Calculated properties

initially bare Ag(111), after adsorbing 4.6 F per nm², 0.86 nm² cell
functional: r²SCAN+rVV10
mean Bader charge before modification of surface Ag bonded to 1 F of the added atoms: -0.02 e
average Bader charge on surface Ag atoms with 1 added F, after surface modification: 0.21 e
mean Ag–Ag back-bond length before modification, for back bonds that stay intact, surface Ag bonded to 1 of the added F: 2.881 Å
average backbond length to Ag after the modification for surface Ag bound to 1 of the added F (intact backbonds only): 2.874 Å